Simulation summary

When cubic Hf$_{2}$MoPt (Fm$\bar{3}$m) is calculated with r2SCAN+D3(BJ), the density of states within about 0.2 eV of the Fermi level is 0.319 states/eV per atom and the mean Fermi velocity is 4.334 10⁵ m/s. We ran r2SCAN on monoclinic Ta$_{2}$Ru$_{2}$PtCo$_{3}$ (C2/m) and found that its density of states within about 0.2 eV of the Fermi level is 0.798 states/eV per atom.